First-principles data

HSEsol predicts that NaGe26Te27 [Fm-3m] has a mass density of 6.38 g cm⁻³ and a formation energy with respect to competing phases of 35 meV atom⁻¹. r²SCAN gives Al8Mn4Sc [I4/mmm] a mass density of 4.10 g cm⁻³, a formation energy with respect to competing phases of 17 meV atom⁻¹, a cohesive energy Ec of 3.86 eV per atom and a total DOS at the Fermi energy of 0.27 per eV per atom. r²SCAN gives Ni3Tl2S4 [Fmmm] a mass density of 6.33 g cm⁻³, a formation energy with respect to competing phases of -15 meV atom⁻¹ and a cohesive energy Ec of 3.81 eV per atom. r²SCAN gives GaIrCe [Pnma] a mass density of 11.42 g cm⁻³, a formation energy with respect to competing phases of -71 meV atom⁻¹, a cohesive energy Ec of 5.54 eV per atom and a total DOS at the Fermi energy of 1.00 per eV per atom. r²SCAN gives Co2GaSn [Fm-3m] a mass density of 9.50 g cm⁻³, a formation energy with respect to competing phases of 155 meV atom⁻¹, a cohesive energy Ec of 3.83 eV per atom and a total DOS at the Fermi energy of 0.31 per eV per atom. r2SCAN+rVV10 predicts that Cd12Ba2Li5 [R-3m] has a mass density of 6.39 g cm⁻³, a formation energy with respect to competing phases of 20 meV atom⁻¹, a cohesive energy Ec of 1.76 eV per atom and a total DOS at the Fermi energy of 0.53 per eV per atom. r²SCAN gives AuK3Te [Cmcm] a mass density of 3.67 g cm⁻³, a formation energy with respect to competing phases of 47 meV atom⁻¹ and a cohesive energy Ec of 2.47 eV per atom. r²SCAN predicts that Ag2Au5 [C2/c] has a mass density of 16.29 g cm⁻³, a formation energy with respect to competing phases of 13 meV atom⁻¹, a cohesive energy Ec of 3.31 eV per atom and a total DOS at the Fermi energy of 0.27 per eV per atom. r2SCAN+rVV10 gives Al2TaHf3C2 [P3m1] a mass density of 10.46 g cm⁻³, a formation energy with respect to competing phases of 42 meV atom⁻¹, a cohesive energy Ec of 7.15 eV per atom and a total DOS at the Fermi energy of 0.31 per eV per atom. When NiTiGe (Pnma) is measured, the density is 7.11 g/cm³ (NiTiSi type, 293 K, X-ray density, X-ray diffraction). r²SCAN predicts that NiTiGe [Pnma] has a mass density of 7.23 g cm⁻³, a formation energy with respect to competing phases of 48 meV atom⁻¹, a cohesive energy Ec of 5.11 eV per atom and a total DOS at the Fermi energy of 0.12 per eV per atom. r²SCAN gives Pd2ThY [Pmc2_1] a mass density of 9.48 g cm⁻³, a formation energy with respect to competing phases of -8 meV atom⁻¹, a cohesive energy Ec of 5.42 eV per atom and a total DOS at the Fermi energy of 0.91 per eV per atom. vdW-DF-cx predicts that NbPd2Te3 [P21/m] has a mass density of 8.05 g cm⁻³, a formation energy with respect to competing phases of 4 meV atom⁻¹ and a total DOS at the Fermi energy of 0.53 per eV per atom. r²SCAN predicts that AlNi4La [Cmmm] has a mass density of 7.57 g cm⁻³, a formation energy with respect to competing phases of -17 meV atom⁻¹, a cohesive energy Ec of 4.77 eV per atom and a total DOS at the Fermi energy of 0.37 per eV per atom. r²SCAN gives Cu2Al2TeS3 [C2] a mass density of 4.13 g cm⁻³, a formation energy with respect to competing phases of 46 meV atom⁻¹ and a cohesive energy Ec of 4.05 eV per atom. r2SCAN+rVV10 gives GdNa2KI6 [C2] a mass density of 3.97 g cm⁻³, a formation energy with respect to competing phases of 21 meV atom⁻¹ and a cohesive energy Ec of 3.17 eV per atom. r2SCAN+rVV10 predicts that Ga2CdHg4Te8 [I-4m2] has a mass density of 6.94 g cm⁻³, a formation energy with respect to competing phases of 8 meV atom⁻¹ and a cohesive energy Ec of 2.31 eV per atom. r²SCAN predicts that Mn6GaGe [P-6m2] has a mass density of 7.09 g cm⁻³, a formation energy with respect to competing phases of 31 meV atom⁻¹, a cohesive energy Ec of 3.39 eV per atom and a total DOS at the Fermi energy of 0.63 per eV per atom. r²SCAN predicts that Tl2Mg5Ba [Immm] has a mass density of 5.02 g cm⁻³, a formation energy with respect to competing phases of 8 meV atom⁻¹, a cohesive energy Ec of 2.06 eV per atom and a total DOS at the Fermi energy of 0.36 per eV per atom. r²SCAN gives BeHg3Te4 [P-43m] a mass density of 7.32 g cm⁻³, a formation energy with respect to competing phases of 31 meV atom⁻¹ and a cohesive energy Ec of 2.02 eV per atom. r2SCAN+rVV10 predicts that Sn3AgHf5 [P6_3/mcm] has a mass density of 12.05 g cm⁻³, a formation energy with respect to competing phases of 25 meV atom⁻¹, a cohesive energy Ec of 5.62 eV per atom and a total DOS at the Fermi energy of 0.61 per eV per atom. r2SCAN+rVV10 predicts that Sr2SiTe2S2 [P2_1/m] has a mass density of 4.39 g cm⁻³, a formation energy with respect to competing phases of -11 meV atom⁻¹ and a cohesive energy Ec of 4.37 eV per atom. r²SCAN predicts that La2TaN3 [C2/c] has a mass density of 8.35 g cm⁻³, a formation energy with respect to competing phases of 9 meV atom⁻¹, a cohesive energy Ec of 6.54 eV per atom and a total DOS at the Fermi energy of 0.15 per eV per atom. r²SCAN predicts that SmCuSb2 [P4/nmm] has a mass density of 8.08 g cm⁻³, a formation energy with respect to competing phases of -8 meV atom⁻¹ and a total DOS at the Fermi energy of 0.29 per eV per atom. r²SCAN predicts that Ta3YO9 [P2_1] has a mass density of 8.00 g cm⁻³, a formation energy with respect to competing phases of 1 meV atom⁻¹ and a cohesive energy Ec of 7.43 eV per atom. optB86b-vdW gives MoSe11F72 [P-3] a mass density of 3.29 g cm⁻³ and a formation energy with respect to competing phases of 1 meV atom⁻¹. r²SCAN predicts that ZnNi5 [Cmmm] has a mass density of 9.16 g cm⁻³, a formation energy with respect to competing phases of 17 meV atom⁻¹, a cohesive energy Ec of 4.19 eV per atom and a total DOS at the Fermi energy of 0.96 per eV per atom. r2SCAN+U gives BiW7P16O56 [P-1] a mass density of 4.50 g cm⁻³ and a formation energy with respect to competing phases of 5 meV atom⁻¹. r²SCAN gives MgIrGa [I212121] a mass density of 9.94 g cm⁻³, a formation energy with respect to competing phases of 18 meV atom⁻¹, a cohesive energy Ec of 4.40 eV per atom and a total DOS at the Fermi energy of 0.25 per eV per atom. r²SCAN gives InNi2Zr2 [P4/mbm] a mass density of 8.04 g cm⁻³, a formation energy with respect to competing phases of -65 meV atom⁻¹, a cohesive energy Ec of 5.16 eV per atom and a total DOS at the Fermi energy of 0.56 per eV per atom. r²SCAN gives Ag3Pd6Te [P2_1/m] a mass density of 11.02 g cm⁻³, a formation energy with respect to competing phases of 8 meV atom⁻¹, a cohesive energy Ec of 3.70 eV per atom and a total DOS at the Fermi energy of 0.40 per eV per atom. r2SCAN+rVV10 predicts that Eu4Sb2O [I4/mmm] has a mass density of 7.35 g cm⁻³, a formation energy with respect to competing phases of -43 meV atom⁻¹, a cohesive energy Ec of 4.42 eV per atom and a total DOS at the Fermi energy of 0.08 per eV per atom. Measurements on Cu3AsSe4 (I-42m) find a density of 5.61 g/cm³. r²SCAN gives famatinite-type Cu3AsSe4 a mass density of 5.64 g cm⁻³, a formation energy with respect to competing phases of -17 meV atom⁻¹, a cohesive energy Ec of 3.28 eV per atom and a total DOS at the Fermi energy of 0.23 per eV per atom.